DFT results

| Compound | Space group | Case | Theory | Remark | Result |
|---|---|---|---|---|---|
| Sc<sub>3</sub>CoAl<sub>3</sub>Sn<sub>2</sub> | No. 189 | (10-10)-oriented surface, film thickness 12.0 Å | vdW-DF3-opt1 | doubtful: it includes the strain energy of another functional's geometry | surface energy 1.23 J m-2 |
| ScHfIrCo | No. 216 | - | PBEsol | - | density of states within about 0.4 eV of the Fermi energy 0.738 states/eV per atom |
| Mg<sub>2</sub>GeO<sub>4</sub> | No. 70 | (001)-oriented surface, film thickness 13.5 Å | r²SCAN | - | electron affinity 3.38 eV |
| CdSn<sub>2</sub>O<sub>2</sub>Br<sub>2</sub> | - | N<sub>O</sub> center in a sheet, 16.7% N-doped | HSE12s | - | calculated maximum gap around the Fermi energy 2.184 eV; calculated gap between the highest occupied and lowest unoccupied levels 0.814 eV; M<sub>tot</sub> per cell 1 μB; maximum local spin moment 0.366 μB |
| InAlGa6Sb8 | Pm | close pair | r²SCAN | - | pair interaction energy (negative = attractive) 0.002 eV |
| BaPdO<sub>3</sub> | No. 186 | (11-20)-oriented surface, film thickness 8.5 Å | vdW-DF-cx | doubtful: it includes the strain energy of another functional's geometry | surface energy 1.01 J m-2 |
| Sc<sub>3</sub>ZnAl<sub>3</sub>Ge<sub>2</sub> | No. 157 | Si<sub>Ge</sub> center, site fraction 1/6 | SCAN+rVV10 | doubtful: it includes the strain energy of another functional's geometry | substitution energy 0.14 eV |
| Ni3Cu | C2/m | (010) surface, 3.7 Å film | HSE06 | doubtful | vacuum work function 4.20 eV |
| Pb<sub>2</sub>CdI<sub>6</sub> | No. 162 | ultrathin sheet, 2 layers thick | HSE06+D3 | - | electron affinity 3.51 eV |
| TaSn<sub>2</sub>S<sub>3</sub>TeSe<sub>2</sub> | No. 8 | - | PET-OMAD-S (machine-learned potential) | doubtful: it includes the strain energy of another functional's geometry | E<sub>mix</sub> (ref. TaSn<sub>2</sub>S<sub>3</sub>Se<sub>3</sub> and TaSn<sub>2</sub>S<sub>3</sub>Te<sub>3</sub>, both Cm) -4.130 meV/atom |
| MgLu<sub>2</sub>TiO<sub>6</sub> | No. 148 | (11-20)-oriented surface, film thickness 8.1 Å | r2SCAN+rVV10 | - | electron affinity 2.79 eV |
| orthorhombic AgGaS<sub>2</sub> | - | Cl<sub>S</sub> center (site 2 of 2), site fraction 1/16 | HSE06 | - | cell length a 6.831 Å; unit-cell parameter b 8.069 Å; c lattice constant 6.488 Å; average bond length at the dopant site (4 nearest neighbors) 2.774 Å; atomic volume change ΔΩ/Ω<sub>0</sub> 2.246 % |
| Ta<sub>2</sub>PtAl<sub>3</sub> | No. 166 | neutral Pt<sub>Ta</sub> center, 24-atom supercell | vdW-DF3-opt1 | - | density of states within about 0.4 eV of the Fermi energy 0.446 states/eV per atom |
| MgYNi<sub>2</sub>Ga<sub>2</sub> | No. 164 | (11-20)-oriented surface, film thickness 6.2 Å | r²SCAN | - | mean nearest-neighbour distance 2.503 Å; film thickness t from the outermost nuclear positions 4.566 Å; shortest interatomic distance 2.359 Å |
| Cs2InCrI6 | Fm-3m | - | optPBE-vdW | not the ground state | maximum local spin moment 3.042 μB |
| H<sub>4</sub>CoO<sub>2</sub>Br<sub>2</sub> | No. 12 | neutral O<sub>i</sub> center, 27-atom supercell | PBEsol | - | M<sub>tot</sub> per cell 9 μB; maximum local spin moment 2.445 μB |